cubic MgAu (110) on hexagonal AlN (10-10) / r²SCAN+rVV10 with HSE06 band edges (remark: this method failed a lab check: a barrier's change between two metals on one substrate) / Schottky barrier Φn: 3.05 eV / Schottky barrier Φp: 2.59 eV
TiPbCa2O6 in Pmn21, partner: Ag(001) / r²SCAN+rVV10 / work of adhesion to Ag(001) (r2SCAN+rVV10): 1.55 J/m²
cubic Ta3Al2C (100) grown on hexagonal CdS (11-20) / r²SCAN+rVV10 (remark: this method failed a lab check: work of separation) / interface separation energy: 1.84 J/m²
tetragonal SnO (001)/tetragonal InGaP2 (100) [zincblende (110)] heterojunction / r²SCAN+rVV10 with HSE06 band edges / valence-band edge of SnO above that of InGaP2: 0.261 eV / conduction-band edge of SnO above that of InGaP2: -1.28 eV